Formula	System	Theory	Remark	Electron affinity [eV]
Sn3GeS4	sheet	DFT (PBE)	doubtful	3.40
zirconium molybdate	2D sheet, biaxial in-plane strain ε = +0.5%	DFT-LDA	-	5.81
Sr3SnO4	sheet	SCAN	doubtful	2.34
cesium fluoride	2D sheet	DFT (PBEsol)	-	0.71
SnSSe	2D sheet, biaxial in-plane strain ε = +1%	DFT (PBEsol)	doubtful	5.44
BiSbSeTe2	sheet, +3% biaxial strain in its plane	DFT (PBEsol)	doubtful	5.00
gallium selenide	2D sheet	DFT (PBEsol)	-	3.66
antimony telluride	2D sheet, biaxial in-plane strain ε = +3%	DFT-LDA	-	4.95
ordered GeS0.25Se0.25Te0.5	2D sheet, biaxial in-plane strain ε = +2%	rev-vdW-DF2	-	3.98
ordered Ga0.5Al0.5Te	2D sheet	DFT (PBEsol)	doubtful	3.70
InGaSSe	sheet	DFT (PBEsol)	doubtful	4.45
BiIn2SbTe6	sheet, +2% uniaxial strain along a shortest lattice vector, other dimensions held	DFT (PBEsol)	doubtful	5.20